Computed values

According to DFT-r2SCAN, Mo1 Nb5 W4 [P4/mmm] has a lattice parameter a of 3.223 Å, a cell parameter along the c axis of 16.17 Å, a D$_{calc}$ of 12.81 g/cm^3 and an average nearest-neighbor distance ⟨d$_{NN}$⟩ of 2.792 Å.